Simulation summary

crystal & space group & system & theory & volume [Å³ per atom] \\
\hline
Hg3TeSe2 & Cmc21 & -2% uniaxial strain along [001] & r2SCAN & 31.3 \\
β-oxygen (O) & - & -1% biaxial strain in the (0001) plane & LDA & 14.1 \\
AuSbO$_{2}$ & R$\bar{3}$m & - & MS0 & 16.2 \\
CuAuLi$_{8}$ & I4$_{1}$/a & +0.5% biaxial strain in the (001) plane & HSE06 & 16.4 \\